Simulation summary

Compound  Symmetry  Functional  Isotropic aggregate VS [km s⁻¹]  Elastic-constant Debye temperature TD [K]
Mn6AlGaC2  Fm-3m, no. 225  MACE-MPA-0 (machine-learned potential)  3.821  560.9